Calculated properties

compound & case & method & pre-reaction HOMO level of the slab relative to E$_{vac}$ [eV] & lowest unoccupied orbital energy of the unreacted slab on the vacuum scale [eV] & Δμ$_z$ per cell at the TS relative to the surface before reaction (z along the outward normal) [e Å] \\
\hline
OH-terminated α-cristobalite SiO$_2$(101) with 4.9 OH nm⁻² as single silanols & reaction O-SiHMe(OEt)* + H2O → O-SiHMe(OH)* + EtOH (co-reactant's ligand exchange; following O-H* + SiHMe(OEt)2 → O-SiHMe(OEt)* + EtOH; the grafted Si is bonded to one O of the surface), calculated in a cell of 1.63 square nanometers & r2SCAN+rVV10 & -7.19 & -1.14 & -0.10 \\